Computed values

RPBE on r2SCAN geometries run on Sn on Ru's site in amorphous Ru80P20, mean over sites (remark: not checked against measurements; a learned potential made the glass; some hops end in hardly any well; only 2 sites gave a value; sites were chosen for an easy hop of the host's atom) finished: barrier to hop into a neighbouring Ru vacancy = 0.43 eV
r2SCAN meta-GGA run on amorphous Ru₅₀Ti₅₀ with one Ru atom replaced by Au, mean value over the sites sampled (remark: not checked against measurements; a learned potential made the glass; some hops end in hardly any well; sites were chosen for an easy hop of the host's atom) finished: barrier to hop into a neighbouring Ru vacancy = 0.45 eV
r2SCAN meta-GGA run on Nb on Ru's site in amorphous Ru50Ti50, mean over sites (remark: not checked against measurements; a learned potential made the glass; only 2 sites gave a value; sites were chosen for an easy hop of the host's atom) finished: barrier to hop into a neighbouring Ru vacancy = 0.55 eV